DFT results

r2SCAN+rVV10 run on R-3 CaSnO3(10-14) on P4mm BaTiO3(110) finished: work of separation = 1.71 J/m², shortest distance across = 2.04 Å, interface dipole = 0.410 eV
r2SCAN+rVV10 run on Immm Rb2PtS2(011)/R-3m MgCN2(01-12) finished: work of separation = 0.344 J/m², shortest distance across = 2.99 Å, interface dipole = -0.803 eV
r2SCAN+rVV10 run on Fm-3m ZrN(100)/Pm-3m TmIn3(100), fit 2 finished: work of separation = 1.53 J/m², shortest distance across = 2.90 Å, contact potential = -2.15 eV
r2SCAN+rVV10 with HSE06 band edges run on P-1 Ca2V2O7(101)/Pca2_1 HfO2(100) heterojunction, fit 2 finished: valence offset (film less substrate) = 0.132 eV, conduction offset (film less substrate) = -1.40 eV
r2SCAN+rVV10 run on I41/amd Sn(101) on Fm-3m Ca(111) finished: work of separation = 1.74 J/m², shortest distance across = 3.10 Å, contact potential = 0.982 eV
r2SCAN+rVV10 with HSE06 band edges run on I4/mcm Zr2Ni(211)/R-3m KHoS2(0001) (remark: this method failed a lab check: a barrier's change between two metals on one substrate; 4f levels left out) finished: electron barrier = 2.88 eV, hole barrier = 0.296 eV
r2SCAN+rVV10 with HSE06 band edges run on Pm-3m LaAlO3(110)/P3_221 SiO2(10-10) heterojunction finished: valence offset (film less substrate) = 1.81 eV, conduction offset (film less substrate) = -1.18 eV; vs measured: the interface of SiO2 with LaAlO3: valence band offset = 2.5 eV (LaAlO3's edge is the higher)
r2SCAN+rVV10 with HSE06 band edges run on P4/mmm MnPd(101)/C2/c CaAl4O7(100) (remark: this method failed a lab check: a barrier's change between two metals on one substrate) finished: electron barrier = 1.63 eV, hole barrier = 4.25 eV
r2SCAN+rVV10 run on Im-3m Na(100) on Ibam Ti6Ge5(010) finished: work of separation = 1.03 J/m², shortest distance across = 2.79 Å, contact potential = -2.13 eV
r2SCAN+rVV10 run on Im-3m Li(100)/I4/mmm Ba2ZrS4(001) finished: shortest distance across = 2.37 Å, interface dipole = 0.335 eV
r2SCAN+rVV10 with HSE06 band edges run on Fm-3m CaF2(110) on R-3m CuRhO2(10-14) finished: valence offset (film less substrate) = -3.07 eV, conduction offset (film less substrate) = 4.13 eV
r2SCAN+rVV10 run on P4/nmm InBi(102)/P6_3/mmc Ru(0001), fit 2 finished: work of separation = 2.39 J/m², shortest distance across = 2.71 Å, contact potential = -1.07 eV
r2SCAN+rVV10 run on P6_3mc CdS(10-10)/Pm-3m CsHgF3(100) finished: work of separation = 0.829 J/m², shortest distance across = 2.24 Å, interface dipole = 0.855 eV
r2SCAN+rVV10 run on C2/m Zn2V2O7(110)/I4/mmm Li2CN2(213), fit 3 finished: work of separation = 0.806 J/m², shortest distance across = 1.91 Å, interface dipole = 0.398 eV
r2SCAN+rVV10 run on Fm-3m Al(100)/I4/mmm Y2BiO2(103), fit 3 finished: work of separation = 1.25 J/m², shortest distance across = 1.81 Å, contact potential = 0.925 eV
HSE06 with spin–orbit coupling run on Al0.9375Ga0.0625Sb/AlAs0.125Sb0.875 on AlAs0.125Sb0.875(001) finished: electron barrier from the first layer into the second = -0.00859 eV, hole barrier from the first layer into the second = 0.114 eV, calculated first layer's gap = 1.41 eV, calculated second layer's gap = 1.52 eV
r2SCAN+rVV10 with HSE06 band edges run on Mo0.75W0.25S2 on WSe2 (remark: this method failed a lab check: barrier for holes) finished: hole barrier from the lower sheet into the upper = 0.901 eV
r2SCAN+rVV10 with HSE06 band edges run on Pnma Ca2Si(001) on P21/c La2SiO5(10-1) finished: valence offset (film less substrate) = 4.31 eV, conduction offset (film less substrate) = -1.25 eV
r2SCAN+rVV10 with HSE06 band edges run on Pnma Ni2Si(001)/P6_3/mmc AgCoO2(0001) (remark: this method failed a lab check: a barrier's change between two metals on one substrate) finished: electron barrier = 1.50 eV, hole barrier = 1.29 eV
HSE06 run on Ag2GeO3 [No. 19] finished: calculated band gap = 1.29 eV; vs measured: Ag2GeO3 (phase not stated): band gap = 1.8 eV
r2SCAN+rVV10 with HSE06 band edges run on Fm-3m Al(111)/Pbcn MgNb2O6(010) (remark: this method failed a lab check: a barrier's change between two metals on one substrate) finished: electron barrier = 0.651 eV, hole barrier = 4.53 eV
r2SCAN+rVV10 run on F-43m CdTe(110)/F-43m AlP(110) finished: work of separation = 0.579 J/m², shortest distance across = 2.48 Å, interface dipole = -0.502 eV
HSE06 with spin–orbit coupling run on ZnTe–Mg0.4375Cd0.5625Se heterointerface, (001) orientation, at the in-plane lattice constant of GaSb finished: electron barrier from the first layer into the second = -0.909 eV, hole barrier from the first layer into the second = 1.12 eV, calculated first layer's gap = 1.96 eV, calculated second layer's gap = 2.17 eV
r2SCAN+rVV10 with HSE06 band edges run on Fm-3m MgS(100) on Fm-3m MgO(100) finished: valence offset (film less substrate) = 1.02 eV, conduction offset (film less substrate) = -1.84 eV
r2SCAN+rVV10 with HSE06 band edges run on CH/SiH heterobilayer (remark: this method failed a lab check: barrier for holes) finished: hole barrier from the lower sheet into the upper = -0.195 eV
a dielectric-dependent hybrid with spin–orbit coupling run on PbSnO3–SrSnO3 heterointerface, (001) orientation, at the in-plane lattice constant of SrSnO3 finished: hole barrier from the first layer into the second = 1.23 eV, calculated first layer's gap = 3.01 eV, calculated second layer's gap = 4.28 eV
r2SCAN+rVV10 run on CoAl(110) on W-ended WC(0001) (tungsten carbide structure) finished: work of separation = 4.77 J/m², work of adhesion (at most twice the metal's surface energy) = 4.77 J/m², contact angle = 38.3 degrees, spacing = 2.22 Å
r2SCAN+rVV10 run on Pmmn Ag3Sn(100) on P213 CoSi(111) finished: work of separation = 2.55 J/m², shortest distance across = 2.48 Å, contact potential = -0.651 eV
r2SCAN+rVV10 run on I4/mcm Zr2Si(211) on Cmc21 ZrGeTe4(010) finished: shortest distance across = 2.69 Å, interface dipole = -0.187 eV
r2SCAN with HSE06 band edges run on W3Mn gate on amorphous HfO2 (remark: a learned potential made the glass; doubtful) finished: hole barrier = 3.99 eV
r2SCAN+rVV10 with HSE06 band edges run on Pnma Na2S5(011)/Fd-3m Si(100) heterojunction finished: valence offset (film less substrate) = -0.237 eV, conduction offset (film less substrate) = 1.43 eV
r2SCAN+rVV10 run on Pnma LaRhO3(001)/R-3m Ba3V2O8(01-12) finished: work of separation = 1.42 J/m², shortest distance across = 2.24 Å, interface dipole = 0.963 eV